Calculations on Co5NiCu (space group I4mm) with PBEsol+DMFT yield a largest persistent d-electron local moment in the paramagnet of 1.067 μB, a maximum equal-time d-shell moment of 1.660 μB and a m*/m_band of 2.368.